Computed values

PBE+D3 run on BaSeS3(001) slab [P21/m, #11], slab thickness = 13.6 Å finished: valence band maximum below the vacuum level = 4.90 eV